Compound, Symmetry, Functional, Theoretical band gap [eV]
Sc4InAl, P-6m2, DFT-HSE06, 0.00